Computed values

reaction H2* → 2 H* on Ru(0001) precovered with 0.6 cymene per nm², 1.59 nm² cell, cymene: p-cymene
functional: harmonic transition-state theory on RPBE//rev-vdW-DF2
log10 of the backward rate constant in site⁻¹ s⁻¹ at 300 °C and unit coverages: 8.5
log10 of the reactive sticking probability at 300 °C, assuming no blocking by the layer: -0.1

InGaZnO4 (P2/m), Al_Ga–Si_Ga pair, Ga/Zn row ordering, q = +1
functional: r²SCAN
remark: such values missed their lab check
initial-state O 1s core-level binding energy shift relative to the pristine crystal for an atom 3.5 Å from the defect center: 0.48 eV